Calculated properties

RhCu6Pt (space group P-6m2) was studied in PET-OMat-S (machine-learned potential), where its C44 equals 43.03 GPa, its ν (Hill average) equals 0.360, its polycrystalline longitudinal sound velocity equals 4.603 km s⁻¹, its S-wave velocity of the polycrystalline material equals 2.150 km s⁻¹ and its θD^el equals 308.9 K.

Al3GaSe6 (space group Cm) (+3% biaxial strain in the (001) plane, other dimensions held) was studied in r2SCAN, where its hole conductivity effective mass (directional harmonic mean) equals 0.671 m_0, its energy difference ΔE with respect to the unstrained lattice equals 10.46 meV/atom and its average in-plane stress (tensile positive) equals 1.957 GPa.

hexagonal zirconium tungsten antimonide (Zr6WSb2) (space group P-62m) was studied in PBEsol, where its C33 equals 162.3 GPa, its C44 equals 74.39 GPa, its ν (Hill average) equals 0.317, its polycrystalline longitudinal sound velocity equals 4.742 km s⁻¹, its S-wave velocity of the polycrystalline material equals 2.454 km s⁻¹ and its θD^el equals 294.5 K.

Within PBEsol, tetragonal V-Fe-Ni compound VFe6Ni7 (space group P4/mmm) is found to have a volume of 11 Å^3/atom.

Bi3S4 (space group R-3m) (+1.6% biaxial strain in the (0001) plane) was studied in r²SCAN+D3(BJ), where its volume equals 26 Å^3/atom.

rhombohedral Mg-Co-Zn compound Mg2CoZn3 (space group R-3m) (+3.6% [11-20]/[1-100] shear strain) was studied in AM05, where its near-Fermi-level density of states (DOS, window half-width ≈ 0.2 eV) equals 0.519 states/eV per atom.

Within r2SCAN, trigonal barium iron tin oxide (Ba3FeSn2O9) (space group P-3m1) (pressure: 5 GPa) is found to have a near-Fermi-level density of states (DOS, window half-width ≈ 0.4 eV) of 0.099 states/eV per atom, a spin polarization near EF of 95.65 % and a largest atomic spin magnetic moment of 3.481 μ_B.

Within LDA, rhombohedral Mn2SSe2 (space group R-3m) is found to have a near-Fermi-level density of states (DOS, window half-width ≈ 0.2 eV) of 0.627 states/eV per atom, a spin polarization near EF of 1.16 % and a largest atomic spin magnetic moment of 3.567 μ_B.